triclinic C6H16CaN14O10 (space group P-1, triclinic) by r2SCAN+rVV10 → field gradient Vzz (Ca) 1.14 ×10²¹ V/m², field gradient's asymmetry (Ca) 0.89, quadrupole coupling size (Ca) 1.13 MHz, highest NQR line (Ca) 0.221 MHz
hexagonal intermetallic Y2Pd3Zn (space group P6_3/mmc, hexagonal) by r²SCAN → states at the Fermi level 0.55 per eV per atom
orthorhombic intermetallic GdPtSn (space group Pnma, orthorhombic) by r²SCAN → elastic constant (C11) 167 GPa, elastic constant (C12) 67.4 GPa, elastic constant (C13) 70.0 GPa, elastic constant (C22) 179 GPa, elastic constant (C23) 123 GPa, elastic constant (C33) 182 GPa
triclinic K2CuSbCl6 (space group P1, triclinic) by r2SCAN+rVV10 → hole mass (at 9° from [101]) 1.5 m_e, hole mass (at 21° from [10−1]) 9.4 m_e, hole mass (at 17° from the normal to the ac plane) 9.5 m_e
monoclinic intermetallic Ag5AuZn4 (space group C2/m, monoclinic) by r²SCAN → nearest neighbours (Zn–Zn) 2.58 Å, nearest neighbours (Ag–Zn) 2.60 Å, nearest neighbours (Au–Zn) 2.60 Å
triclinic Zn3Ta14S24 (zinc tantalum sulfide) (space group P1, triclinic) by r²SCAN → bulk over shear modulus 1.78, longitudinal sound speed 4.82 km/s, transverse sound speed 2.73 km/s, mean sound speed 3.04 km/s, Debye temperature 344 K, minimum lattice thermal conductivity 0.83 W/(m K)
orthorhombic Sc4In3Ge (scandium indium germanide) (space group Pmm2, orthorhombic) by r²SCAN → resistivity times mean free path along worst axis 26.0 ×10⁻¹⁶ Ω m²
tetragonal intermetallic La5AgIn4 (space group P4/mmm, tetragonal) by r²SCAN → volume 30.3 Å³/atom